Compound; Case; Theory; Shortest C(adsorbate)-Rh(surface) bond length [Å]
CO₂ on clean Rh(111); non-dissociative adsorption, θ = 1.01 nm⁻²; vdW-DF2; 2.14